LDA run on Rb3K3Cd6As4P2 (#12) (remark: doubtful: it includes the strain energy of another functional's geometry) finished: enthalpy of mixing ΔH_mix from the P-3m1 end members RbKCd2P2 and RbKCd2As2 = 0.619 meV/atom